Calculated properties

orthorhombic TaPd₂ in Immm
functional: r²SCAN with spin–orbit coupling + Boltzmann transport
remark: the same calculation in r2SCAN missed its lab check
phonon-limited electrical resistivity along a at 673 K: 30.5 uOhm cm
phonon-limited electrical resistivity along b at 673 K: 27.8 uOhm cm
electron-phonon resistivity at 673 K along [001]: 73.0 uOhm cm
average electrical resistivity over crystal directions at 673 K, phonon scattering only: 36.4 uOhm cm

orthorhombic W₂CoB₂ in Immm
functional: r²SCAN with spin–orbit coupling + Boltzmann transport
remark: the same calculation in r2SCAN missed its lab check
phonon-limited electrical resistivity along a at 673 K: 53.5 uOhm cm
phonon-limited electrical resistivity along b at 673 K: 39.2 uOhm cm
electron-phonon resistivity at 673 K along [001]: 72.2 uOhm cm
average electrical resistivity over crystal directions at 673 K, phonon scattering only: 51.7 uOhm cm

orthorhombic Ni₂Si in Pnma
functional: r²SCAN + Boltzmann transport
remark: this method missed its lab check
phonon-limited electrical resistivity along a at 673 K: 39.8 uOhm cm
phonon-limited electrical resistivity along b at 673 K: 36.0 uOhm cm
electron-phonon resistivity at 673 K along [001]: 43.5 uOhm cm
average electrical resistivity over crystal directions at 673 K, phonon scattering only: 39.5 uOhm cm

Li5Ni3N3 in P-62m
functional: RPBE + Boltzmann transport
remark: the same calculation in r2SCAN missed its lab check
phonon-limited electrical resistivity along a at 673 K: 162 uOhm cm
electron-phonon resistivity at 673 K along [001]: 2.89 uOhm cm
average electrical resistivity over crystal directions at 673 K, phonon scattering only: 8.37 uOhm cm

hexagonal V₂GaC in P6₃/mmc
functional: PBEsol + Boltzmann transport
remark: the same calculation in r2SCAN missed its lab check
phonon-limited electrical resistivity along a at 673 K: 38.8 uOhm cm
electron-phonon resistivity at 673 K along [001]: 84.4 uOhm cm
average electrical resistivity over crystal directions at 673 K, phonon scattering only: 47.3 uOhm cm

hexagonal ScOs₂ in P6₃/mmc
functional: RPBE + Boltzmann transport
remark: the same calculation in r2SCAN missed its lab check; the mean free path is too short for Boltzmann transport to be reliable
phonon-limited electrical resistivity along a at 673 K: 236 uOhm cm
electron-phonon resistivity at 673 K along [001]: 86.7 uOhm cm
average electrical resistivity over crystal directions at 673 K, phonon scattering only: 150 uOhm cm

D022 Al₃Ta, D022 structure
functional: r²SCAN + Boltzmann transport
remark: this method missed its lab check
phonon-limited electrical resistivity along a at 673 K: 49.8 uOhm cm
electron-phonon resistivity at 673 K along [001]: 43.4 uOhm cm
average electrical resistivity over crystal directions at 673 K, phonon scattering only: 47.5 uOhm cm

MnP-type PdSi in Pnma
functional: r²SCAN with spin–orbit coupling + Boltzmann transport
remark: the same calculation in r2SCAN missed its lab check
phonon-limited electrical resistivity along a at 673 K: 29.7 uOhm cm
phonon-limited electrical resistivity along b at 673 K: 41.8 uOhm cm
electron-phonon resistivity at 673 K along [001]: 39.3 uOhm cm
average electrical resistivity over crystal directions at 673 K, phonon scattering only: 36.1 uOhm cm

LuGe2 in Cmcm
functional: PBEsol + Boltzmann transport
remark: the same calculation in r2SCAN missed its lab check
phonon-limited electrical resistivity along a at 673 K: 44.5 uOhm cm
phonon-limited electrical resistivity along b at 673 K: 66.1 uOhm cm
electron-phonon resistivity at 673 K along [001]: 31.1 uOhm cm
average electrical resistivity over crystal directions at 673 K, phonon scattering only: 43.0 uOhm cm

hexagonal CaNi₂Si in P6₃/mmc
functional: r²SCAN + Boltzmann transport
remark: this method missed its lab check
phonon-limited electrical resistivity along a at 673 K: 19.7 uOhm cm
electron-phonon resistivity at 673 K along [001]: 117 uOhm cm
average electrical resistivity over crystal directions at 673 K, phonon scattering only: 27.3 uOhm cm

orthorhombic TiNi₂Cu in Pmmn, with the a axis shorter than b
functional: PBEsol + Boltzmann transport
remark: the same calculation in r2SCAN missed its lab check
phonon-limited electrical resistivity along a at 673 K: 25.3 uOhm cm
phonon-limited electrical resistivity along b at 673 K: 29.4 uOhm cm
electron-phonon resistivity at 673 K along [001]: 65.1 uOhm cm
average electrical resistivity over crystal directions at 673 K, phonon scattering only: 33.7 uOhm cm

hexagonal SrNi₃Ge₂ in P6₃/mmc
functional: RPBE + Boltzmann transport
remark: the same calculation in r2SCAN missed its lab check
phonon-limited electrical resistivity along a at 673 K: 24.5 uOhm cm
electron-phonon resistivity at 673 K along [001]: 450 uOhm cm
average electrical resistivity over crystal directions at 673 K, phonon scattering only: 35.8 uOhm cm

hexagonal Re₃N in P-6m2
functional: RPBE + Boltzmann transport
remark: the same calculation in r2SCAN missed its lab check
phonon-limited electrical resistivity along a at 673 K: 45.5 uOhm cm
electron-phonon resistivity at 673 K along [001]: 29.1 uOhm cm
average electrical resistivity over crystal directions at 673 K, phonon scattering only: 38.3 uOhm cm

Ti3SiC2 in P63/mmc
functional: PBEsol + Boltzmann transport
remark: the same calculation in r2SCAN missed its lab check
phonon-limited electrical resistivity along a at 673 K: 37.2 uOhm cm
electron-phonon resistivity at 673 K along [001]: 51.6 uOhm cm
average electrical resistivity over crystal directions at 673 K, phonon scattering only: 41.0 uOhm cm

hexagonal CaPt₅ in P6/mmm
functional: r²SCAN with spin–orbit coupling + Boltzmann transport
remark: the same calculation in r2SCAN missed its lab check
phonon-limited electrical resistivity along a at 673 K: 68.2 uOhm cm
electron-phonon resistivity at 673 K along [001]: 47.6 uOhm cm
average electrical resistivity over crystal directions at 673 K, phonon scattering only: 59.6 uOhm cm

CuS2 in Pnnm
functional: r²SCAN + Boltzmann transport
remark: this method missed its lab check
phonon-limited electrical resistivity along a at 673 K: 40.5 uOhm cm
phonon-limited electrical resistivity along b at 673 K: 61.5 uOhm cm
electron-phonon resistivity at 673 K along [001]: 57.6 uOhm cm
average electrical resistivity over crystal directions at 673 K, phonon scattering only: 51.5 uOhm cm

tetragonal Ru₂Al₃ in I4/mmm
functional: r²SCAN with spin–orbit coupling + Boltzmann transport
remark: the same calculation in r2SCAN missed its lab check
phonon-limited electrical resistivity along a at 673 K: 16.7 uOhm cm
electron-phonon resistivity at 673 K along [001]: 57.4 uOhm cm
average electrical resistivity over crystal directions at 673 K, phonon scattering only: 21.9 uOhm cm

orthorhombic ScRuSi in Pnma
functional: PBEsol + Boltzmann transport
remark: the same calculation in r2SCAN missed its lab check; the mean free path is too short for Boltzmann transport to be reliable
phonon-limited electrical resistivity along a at 673 K: 280 uOhm cm
phonon-limited electrical resistivity along b at 673 K: 98.0 uOhm cm
electron-phonon resistivity at 673 K along [001]: 166 uOhm cm
average electrical resistivity over crystal directions at 673 K, phonon scattering only: 151 uOhm cm

hexagonal LiPt in P-6m2
functional: RPBE + Boltzmann transport
remark: the same calculation in r2SCAN missed its lab check
phonon-limited electrical resistivity along a at 673 K: 8.27 uOhm cm
electron-phonon resistivity at 673 K along [001]: 27.5 uOhm cm
average electrical resistivity over crystal directions at 673 K, phonon scattering only: 10.8 uOhm cm

tetragonal LaPd₂Si₂ in I4/mmm
functional: r²SCAN + Boltzmann transport
remark: this method missed its lab check
phonon-limited electrical resistivity along a at 673 K: 59.2 uOhm cm
electron-phonon resistivity at 673 K along [001]: 25.9 uOhm cm
average electrical resistivity over crystal directions at 673 K, phonon scattering only: 41.5 uOhm cm

C54 TiGe₂ in Fddd, with a the shortest axis and c the longest
functional: r²SCAN + Boltzmann transport
remark: this method missed its lab check
phonon-limited electrical resistivity along a at 673 K: 31.3 uOhm cm
phonon-limited electrical resistivity along b at 673 K: 37.5 uOhm cm
electron-phonon resistivity at 673 K along [001]: 33.1 uOhm cm
average electrical resistivity over crystal directions at 673 K, phonon scattering only: 33.7 uOhm cm

L10 PdZn in P4/mmm
functional: RPBE + Boltzmann transport
remark: the same calculation in r2SCAN missed its lab check
phonon-limited electrical resistivity along a at 673 K: 12.9 uOhm cm
electron-phonon resistivity at 673 K along [001]: 6.53 uOhm cm
average electrical resistivity over crystal directions at 673 K, phonon scattering only: 9.72 uOhm cm

tetragonal MgPd₅P in P4/mmm
functional: PBEsol + Boltzmann transport
remark: the same calculation in r2SCAN missed its lab check
phonon-limited electrical resistivity along a at 673 K: 31.4 uOhm cm
electron-phonon resistivity at 673 K along [001]: 20.8 uOhm cm
average electrical resistivity over crystal directions at 673 K, phonon scattering only: 26.8 uOhm cm

tetragonal WSi2 in I4/mmm
functional: r²SCAN + Boltzmann transport
remark: this method missed its lab check
phonon-limited electrical resistivity along a at 673 K: 32.8 uOhm cm
electron-phonon resistivity at 673 K along [001]: 21.7 uOhm cm
average electrical resistivity over crystal directions at 673 K, phonon scattering only: 28.1 uOhm cm